Within r2SCAN meta-GGA, a Zn atom (bonded to 5 O; 2.55 Å from the defect) at interstitial H (charge +1; as a hydroxyl; nearest metals Ga at 2.4 Å, Zn at 2.5 Å, Ga at 3.1 Å, In at 3.2 Å and Zn at 3.7 Å) in amorphous In-Ga-Zn oxide (In:Ga:Zn = 3:2:1) (remark: not checked against measurements; a learned potential made the glass; without the cell's charged background, about 0.2 eV higher per unit of positive charge; with the core hole its sign may differ) is found to have an initial-state Zn 1s binding-energy shift (relative to its element's mean in the defect-free film) of -0.35 eV and an initial-state Zn 1s binding-energy shift (relative to the same atom without the defect) of 0.27 eV.
A Zn atom (bonded to 3 O; to 4 O without the defect; 3.56 Å from the defect) at an O vacancy holding one H (charge +1; as H on metal; the missing O was bonded to 4 Zn; nearest metals Zn at 1.7 Å, Zn at 2.1 Å, Zn at 2.8 Å, Zn at 3.2 Å and Zn at 3.6 Å) in amorphous Ga-Zn-O with Ga:Zn = 1:5 was studied in r2SCAN meta-GGA (remark: not checked against measurements; a learned potential made the glass; includes a lasting rearrangement of the glass; without the cell's charged background, about 0.2 eV higher per unit of positive charge; with the core hole its sign may differ), where its initial-state Zn 1s binding-energy shift (relative to its element's mean in the defect-free film) equals 0.88 eV and its initial-state Zn 1s binding-energy shift (relative to the same atom without the defect) equals 0.82 eV.
A Zn atom (bonded to 5 O; to 4 O without the defect; 3.97 Å from the defect) at an O vacancy (charge +2; the missing O was bonded to 3 In; nearest metals In at 2.1 Å, In at 2.2 Å, In at 2.2 Å, Zn at 3.0 Å and In at 3.2 Å) in am-InGaZnO₄ was studied in r2SCAN meta-GGA (remark: not checked against measurements; a learned potential made the glass; without the cell's charged background, about 0.2 eV higher per unit of positive charge; with the core hole its sign may differ), where its initial-state Zn 1s binding-energy shift (relative to its element's mean in the defect-free film) equals 0.18 eV and its initial-state Zn 1s binding-energy shift (relative to the same atom without the defect) equals -0.20 eV.
Within r2SCAN meta-GGA, a Zn atom (bonded to 5 O; to 4 O without the defect; 3.10 Å from the defect) at an O vacancy holding two H (charge +2; as one H on metal and a hydroxyl; the missing O was bonded to 1 In, 1 Ga and 2 Zn; nearest metals Zn at 1.8 Å, Zn at 2.0 Å, Ga at 2.2 Å, In at 2.9 Å and Zn at 3.3 Å) in In-Ga-Zn oxide (amorphous, 2:1:2 metal atomic ratio) (remark: not checked against measurements; a learned potential made the glass; without the cell's charged background, about 0.2 eV higher per unit of positive charge; with the core hole its sign may differ) is found to have an initial-state Zn 1s binding-energy shift (relative to its element's mean in the defect-free film) of 0.01 eV and an initial-state Zn 1s binding-energy shift (relative to the same atom without the defect) of 0.07 eV.
A Zn atom (bonded to 5 O; to 4 O without the defect; 2.30 Å from the defect) at interstitial H (charge +1; as a hydroxyl; nearest metals Zn at 2.3 Å, Zn at 2.5 Å, Zn at 2.5 Å, In at 2.6 Å and Ga at 2.7 Å) in In-Ga-Zn oxide (amorphous, 1:1:4 metal atomic ratio) was studied in r2SCAN meta-GGA (remark: not checked against measurements; a learned potential made the glass; without the cell's charged background, about 0.2 eV higher per unit of positive charge; with the core hole its sign may differ), where its initial-state Zn 1s binding-energy shift (relative to its element's mean in the defect-free film) equals -0.04 eV and its initial-state Zn 1s binding-energy shift (relative to the same atom without the defect) equals -0.02 eV.
A Zn atom (bonded to 4 O; 3.75 Å from the defect) at an O vacancy holding one H (charge +1; as H on metal; the missing O was bonded to 2 Ga and 2 Zn; nearest metals Ga at 1.8 Å, Zn at 2.0 Å, Ga at 2.5 Å, Zn at 2.7 Å and Zn at 2.9 Å) in amorphous Ga-Zn-O with Ga:Zn = 1:1 was studied in r2SCAN meta-GGA (remark: not checked against measurements; a learned potential made the glass; without the cell's charged background, about 0.2 eV higher per unit of positive charge; with the core hole its sign may differ), where its initial-state Zn 1s binding-energy shift (relative to its element's mean in the defect-free film) equals -0.25 eV and its initial-state Zn 1s binding-energy shift (relative to the same atom without the defect) equals 0.08 eV.
Within r2SCAN meta-GGA, a Zn atom (bonded to 4 O; 2.60 Å from the defect) at an O vacancy holding two H (charge +2; as one H on metal and a hydroxyl; the missing O was bonded to 1 Ga and 3 Zn; nearest metals Ga at 1.7 Å, Zn at 2.0 Å, Zn at 2.1 Å, Zn at 2.4 Å and Ga at 3.3 Å) in amorphous In-Ga-Zn oxide (In:Ga:Zn = 1:3:6) (remark: not checked against measurements; a learned potential made the glass; includes a lasting rearrangement of the glass; without the cell's charged background, about 0.2 eV higher per unit of positive charge; with the core hole its sign may differ) is found to have an initial-state Zn 1s binding-energy shift (relative to its element's mean in the defect-free film) of 0.07 eV and an initial-state Zn 1s binding-energy shift (relative to the same atom without the defect) of 0.19 eV.
A Zn atom (bonded to 4 O; 3.31 Å from the defect) at interstitial H (charge -1; as a hydroxyl; nearest metals Zn at 2.5 Å, Zn at 2.5 Å, Zn at 2.6 Å, Ga at 2.7 Å and In at 2.8 Å) in In-Ga-Zn oxide (amorphous, 1:1:2 metal atomic ratio) was studied in r2SCAN meta-GGA (remark: not checked against measurements; a learned potential made the glass; metals trap two of the electrons, and in HSE06 such forms are almost never as stable as charge +1; includes a lasting rearrangement of the glass; without the cell's charged background, about 0.2 eV higher per unit of positive charge; with the core hole its sign may differ), where its initial-state Zn 1s binding-energy shift (relative to its element's mean in the defect-free film) equals -0.34 eV and its initial-state Zn 1s binding-energy shift (relative to the same atom without the defect) equals -0.16 eV.
A Zn atom (bonded to 4 O; 3.28 Å from the defect) at an O vacancy holding two H (charge +2; as one H on metal and a hydroxyl; the missing O was bonded to 1 In and 3 Zn; nearest metals Zn at 1.9 Å, Zn at 2.2 Å, In at 2.3 Å, Zn at 2.8 Å and Zn at 3.1 Å) in amorphous In-Zn-O with In:Zn = 1:5 was studied in r2SCAN meta-GGA (remark: not checked against measurements; a learned potential made the glass; without the cell's charged background, about 0.2 eV higher per unit of positive charge; with the core hole its sign may differ), where its initial-state Zn 1s binding-energy shift (relative to its element's mean in the defect-free film) equals 0.26 eV and its initial-state Zn 1s binding-energy shift (relative to the same atom without the defect) equals -0.11 eV.
Within r2SCAN meta-GGA, a Zn atom (bonded to 4 O; 3.37 Å from the defect) at an O vacancy holding two H (charge +2; as one H on metal and a hydroxyl; the missing O was bonded to 2 In, 1 Ga and 1 Zn; nearest metals In at 1.6 Å, Ga at 2.4 Å, In at 2.5 Å, Zn at 2.8 Å and In at 3.7 Å) in In-Ga-Zn oxide (amorphous, 4:1:1 metal atomic ratio) (remark: not checked against measurements; a learned potential made the glass; without the cell's charged background, about 0.2 eV higher per unit of positive charge; with the core hole its sign may differ) is found to have an initial-state Zn 1s binding-energy shift (relative to its element's mean in the defect-free film) of 0.24 eV and an initial-state Zn 1s binding-energy shift (relative to the same atom without the defect) of -0.02 eV.
A Zn atom (bonded to 4 O; 3.83 Å from the defect) at interstitial H (charge -1; as H on metal; nearest metals Ga at 1.7 Å, Zn at 2.0 Å, Zn at 2.4 Å, Zn at 2.8 Å and Zn at 3.2 Å) in In-Ga-Zn oxide (amorphous, 2:1:3 metal atomic ratio) was studied in r2SCAN meta-GGA (remark: not checked against measurements; a learned potential made the glass; usually not the lowest form at this charge; without the cell's charged background, about 0.2 eV higher per unit of positive charge; with the core hole its sign may differ), where its initial-state Zn 1s binding-energy shift (relative to its element's mean in the defect-free film) equals -0.22 eV and its initial-state Zn 1s binding-energy shift (relative to the same atom without the defect) equals -0.21 eV.
A Zn atom (bonded to 4 O; 2.40 Å from the defect) at interstitial H (charge -1; as H on metal; nearest metals Ga at 1.6 Å, Zn at 2.4 Å, In at 2.7 Å, In at 3.3 Å and In at 3.3 Å) in In-Ga-Zn oxide (amorphous, 2:1:1 metal atomic ratio) was studied in r2SCAN meta-GGA (remark: not checked against measurements; a learned potential made the glass; usually not the lowest form at this charge; without the cell's charged background, about 0.2 eV higher per unit of positive charge; with the core hole its sign may differ), where its initial-state Zn 1s binding-energy shift (relative to its element's mean in the defect-free film) equals 0.01 eV and its initial-state Zn 1s binding-energy shift (relative to the same atom without the defect) equals 0.02 eV.
A Zn atom (with a share of the trapped electrons; neighbours O at 1.89, 1.98 and 2.04 Å; nearest metal Ga at 2.38 Å; 3.44 Å from the defect) at an O vacancy holding one H (charge -1; as H on metal; the missing O was bonded to 1 In, 2 Ga and 1 Zn; nearest metals Zn at 1.8 Å, In at 2.2 Å, Ga at 2.4 Å, Ga at 3.1 Å and Zn at 3.4 Å) in amorphous In-Ga-Zn oxide (In:Ga:Zn = 1:2:1) was studied in r2SCAN meta-GGA (remark: not checked against measurements; a learned potential made the glass; it may ionize in a larger cell; metals trap two of the electrons, and in HSE06 such forms are almost never as stable as charge +1; without the cell's charged background, about 0.2 eV higher per unit of positive charge; with the core hole its sign may differ), where its initial-state Zn 1s binding-energy shift (relative to its element's mean in the defect-free film) equals 0.11 eV and its initial-state Zn 1s binding-energy shift (relative to the same atom without the defect) equals 0.23 eV.
A Zn atom (neighbours O at 1.95, 1.99 and 2.05 Å; H at 1.64 Å; nearest metal In at 2.87 Å; 1.64 Å from the defect) at interstitial H (charge -1; as H on metal; nearest metals Zn at 1.6 Å, In at 2.1 Å, In at 2.3 Å, Zn at 2.6 Å and Zn at 3.1 Å) in amorphous In-Zn-O with In:Zn = 1:1 was studied in r2SCAN meta-GGA (remark: not checked against measurements; a learned potential made the glass; usually not the lowest form at this charge; includes a lasting rearrangement of the glass; without the cell's charged background, about 0.2 eV higher per unit of positive charge; with the core hole its sign may differ), where its initial-state Zn 1s binding-energy shift (relative to its element's mean in the defect-free film) equals 0.77 eV and its initial-state Zn 1s binding-energy shift (relative to the same atom without the defect) equals 0.60 eV.
A Zn atom (bonded to 4 O; 3.56 Å from the defect) at an O vacancy (charge 0; the missing O was bonded to 3 Ga; nearest metals Ga at 1.5 Å, Ga at 1.9 Å, Ga at 2.5 Å, Ga at 3.1 Å and Ga at 3.5 Å) in amorphous Ga-Zn-O with Ga:Zn = 5:1 was studied in r2SCAN meta-GGA (remark: not checked against measurements; a learned potential made the glass; with the core hole its sign may differ), where its initial-state Zn 1s binding-energy shift (relative to its element's mean in the defect-free film) equals 0.25 eV and its initial-state Zn 1s binding-energy shift (relative to the same atom without the defect) equals -0.14 eV.
Within r2SCAN meta-GGA, a Zn atom (neighbours O at 1.94, 2.02 and 2.03 Å; H at 1.65 Å; nearest metal Zn at 2.87 Å; 1.65 Å from the defect) at interstitial H (charge -1; as H on metal; nearest metals Zn at 1.7 Å, In at 1.8 Å, Zn at 2.6 Å, Zn at 3.1 Å and Ga at 3.2 Å) in amorphous In-Ga-Zn oxide (In:Ga:Zn = 5:1:3) (remark: not checked against measurements; a learned potential made the glass; usually not the lowest form at this charge; without the cell's charged background, about 0.2 eV higher per unit of positive charge; with the core hole its sign may differ) is found to have an initial-state Zn 1s binding-energy shift (relative to its element's mean in the defect-free film) of 0.40 eV and an initial-state Zn 1s binding-energy shift (relative to the same atom without the defect) of 0.20 eV.
A Zn atom (bonded to 4 O; 3.49 Å from the defect) at an O vacancy (charge 0; the missing O was bonded to 2 Ga and 1 Zn; nearest metals Ga at 1.6 Å, Ga at 1.6 Å, Zn at 2.9 Å, Zn at 3.4 Å and Zn at 3.4 Å) in amorphous Ga-Zn-O with Ga:Zn = 1:2 was studied in r2SCAN meta-GGA (remark: not checked against measurements; a learned potential made the glass; includes a lasting rearrangement of the glass; with the core hole its sign may differ), where its initial-state Zn 1s binding-energy shift (relative to its element's mean in the defect-free film) equals 0.10 eV and its initial-state Zn 1s binding-energy shift (relative to the same atom without the defect) equals -0.20 eV.
A Zn atom (bonded to 4 O; 3.47 Å from the defect) at an O vacancy holding one H (charge +1; as H on metal; the missing O was bonded to 1 In and 3 Zn; nearest metals Zn at 1.7 Å, In at 2.1 Å, Zn at 2.2 Å, Zn at 2.5 Å and Zn at 3.1 Å) in amorphous In-Zn-O with In:Zn = 1:3 was studied in r2SCAN meta-GGA (remark: not checked against measurements; a learned potential made the glass; without the cell's charged background, about 0.2 eV higher per unit of positive charge; with the core hole its sign may differ), where its initial-state Zn 1s binding-energy shift (relative to its element's mean in the defect-free film) equals 0.14 eV and its initial-state Zn 1s binding-energy shift (relative to the same atom without the defect) equals -0.06 eV.
Within r2SCAN meta-GGA, a Zn atom (neighbours O at 2.02, 2.02, 2.08, 2.13 and 2.37 Å; nearest metal Ga at 2.81 Å) in In-Ga-Zn oxide (amorphous, 1:3:2 metal atomic ratio) (defect-free, melt-quenched sample 5) (remark: not checked against measurements; a learned potential made the glass) is found to have an initial-state Zn 1s binding-energy shift (relative to its element's mean in the defect-free film) of 0.37 eV.
Within r2SCAN meta-GGA, a Zn atom (bonded to 4 O; 3.08 Å from the defect) at an O vacancy holding one H (charge -1; as H on metal; the missing O was bonded to 1 In, 1 Ga and 1 Zn; nearest metals Ga at 1.4 Å, In at 1.8 Å, Zn at 2.2 Å, In at 3.2 Å and Zn at 3.3 Å) in In-Ga-Zn oxide (amorphous, 4:2:3 metal atomic ratio) (remark: not checked against measurements; a learned potential made the glass; it may ionize in a larger cell; metals trap two of the electrons, and in HSE06 such forms are almost never as stable as charge +1; without the cell's charged background, about 0.2 eV higher per unit of positive charge; with the core hole its sign may differ) is found to have an initial-state Zn 1s binding-energy shift (relative to its element's mean in the defect-free film) of 0.41 eV and an initial-state Zn 1s binding-energy shift (relative to the same atom without the defect) of 0.05 eV.
Within r2SCAN meta-GGA, a Zn atom (bonded to 4 O; 3.00 Å from the defect) at interstitial H (charge +1; as a hydroxyl; nearest metals Zn at 2.3 Å, Zn at 2.4 Å, In at 2.6 Å, In at 2.6 Å and In at 2.8 Å) in In-Ga-Zn oxide (amorphous, 3:1:2 metal atomic ratio) (remark: not checked against measurements; a learned potential made the glass; without the cell's charged background, about 0.2 eV higher per unit of positive charge; with the core hole its sign may differ) is found to have an initial-state Zn 1s binding-energy shift (relative to its element's mean in the defect-free film) of 0.06 eV and an initial-state Zn 1s binding-energy shift (relative to the same atom without the defect) of -0.05 eV.